DFT results

With HSE, we obtain for ruthenium at an interstitial site (Ru_i) in diamond cubic silicon (Fd-3m) (charge 0, spin 1, about Td symmetry, nucleus: Si with 4 Si at 2.35 to 2.36 Å, 4.73 Å from the atom with the most spin, mean of 4 alike) a ∫(ρ↑ − ρ↓) dV over the atom's Voronoi cell of -0.002 electrons and a local p-channel spin population (PAW-sphere projection) of -0.001 electrons.
Calculations on titanium at an interstitial site (Ti_i) in β-silicon nitride (P63/m) (charge 0, spin 1, about Ci symmetry, nucleus: Si with 4 N at 1.74 to 1.76 Å, 2.71 Å from the atom with the most spin, mean of 2 alike) with PBEsol on HSE06 geometries (remark: this charge is never the stable one) yield a ∫(ρ↑ − ρ↓) dV over the atom's Voronoi cell of -0.008 electrons.
Calculations on C on Si's site next to interstitial H in α-quartz SiO2 (P3221) (charge 0, spin 1/2, about C1 symmetry, nucleus: Si with 4 O at 1.60 to 1.65 Å, 2.67 Å from the atom with the most spin) with PBEsol on HSE06 geometries (remark: this charge is never the stable one) yield a ∫(ρ↑ − ρ↓) dV over the atom's Voronoi cell of 0.005 electrons.
With HSE, we obtain for molybdenum incorporated on the hafnium sublattice (Mo_Hf) in monoclinic hafnia (P21/c) (charge +1, spin 1/2, about C1 symmetry, nucleus: Mo with 7 O at 1.89 to 2.26 Å, part of the defect and with the most spin) a ∫(ρ↑ − ρ↓) dV over the atom's Voronoi cell of 0.827 electrons, a net s-electron spin within the atom's projector augmented-wave sphere of 0.003 electrons, a local p-channel spin population (PAW-sphere projection) of 0.001 electrons, a d-orbital spin population in the atom's PAW sphere of 0.769 electrons and a f-projected spin magnetization within the atom's PAW sphere of 0.001 electrons.
With PBEsol on HSE06 geometries, we obtain for the complex formed by a germanium monovacancy and a silicon monovacancy (V_Ge–V_Si) in zinc-blende Si0.5Ge0.5 (an ordered alloy, charge +1, spin 1/2, about Cs symmetry, nucleus: Si with 3 Ge at 2.42 to 2.54 Å, 3.65 Å from the atom with the most spin, mean of 2 alike) a ∫(ρ↑ − ρ↓) dV over the atom's Voronoi cell of 0.019 electrons.
With HSE, we obtain for aluminum incorporated on the tin sublattice (Al_Sn) in rutile tin dioxide (charge +1, spin 1, about C1 symmetry, nucleus: Sn with 6 O at 2.03 to 2.25 Å, 2.25 Å from the atom with the most spin, mean of 2 alike) a ∫(ρ↑ − ρ↓) dV over the atom's Voronoi cell of -0.006 electrons, a net s-electron spin within the atom's projector augmented-wave sphere of -0.003 electrons, a local p-channel spin population (PAW-sphere projection) of -0.005 electrons, a d-orbital spin population in the atom's PAW sphere of -0.003 electrons and a f-projected spin magnetization within the atom's PAW sphere of 0.001 electrons.
Calculations on copper incorporated on the silicon sublattice (Cu_Si) in 4H-silicon carbide (4H polytype, charge -1, spin 1, on the hexagonal site of Si, about C3v symmetry, nucleus: C with 3 Si at 1.84 to 1.85 Å and 1 Cu at 2.02 Å, 2.02 Å from the atom with the most spin, mean of 3 alike) with r2SCAN on HSE06 geometries (remark: not fully relaxed) yield a ∫(ρ↑ − ρ↓) dV over the atom's Voronoi cell of 0.307 electrons.
With r2SCAN on HSE06 geometries, we obtain for the complex formed by silicon incorporated on the aluminum sublattice and an aluminum monovacancy (Si_Al–V_Al) in alpha-aluminum oxide (charge -1, spin 1/2, about C1 symmetry, nucleus: Si with 6 O at 1.75 to 1.88 Å, part of the defect, 5.48 Å from the atom with the most spin) a ∫(ρ↑ − ρ↓) dV over the atom's Voronoi cell of 0.000 electrons.